formula & space group & system & method & remark & result & experiment \\
\hline
zincblende BeO & - & - & r2SCAN & - & rigidity modulus 166 GPa; Young's modulus 399 GPa & BeO (P63mc): shear modulus = 159 GPa (298 K, polycrystal average from single-crystal values), Young's modulus = 352 GPa \\
orthorhombic Cs2TeO4 & Pnma & - & HSE06+D3 & - & calculated Eg (direct) 5.07 eV; calculated band gap with SOC 5.08 eV; calculated density 4.71 g/cm³; energy relative to competing phases -94 meV per atom & - \\
orthorhombic In2NiCa & Cmcm & - & PBEsol & - & bulk modulus B0 66 GPa & - \\
tetragonal SnIn2ZnEu & I4mm & - & r²SCAN+rVV10 & the magnetic order is undecided & net magnetization 1.40 Bohr magnetons per atom & - \\
Mn5SiB2 & I4/mcm & - & r²SCAN+rVV10 & - & calculated density 6.71 g/cm³; energy relative to competing phases 28 meV per atom; E_coh per atom 4.72 eV/atom; electronic density of states at the Fermi level N(EF) 0.52 per eV per atom & - \\
hexagonal Ti3PtN2 & P63/mmc & neutral missing N atom & r2SCAN & - & net moment change per monovacancy (ΔM_vac) 0.00 μ_B & - \\
tetragonal GaZn2PN4 & I-4 & - & r²SCAN+rVV10 & - & net magnetization 0.00 Bohr magnetons per atom & - \\
Y3BiO7 & Cmcm & - & r2SCAN & - & V/N 13.8 Å³ per atom & - \\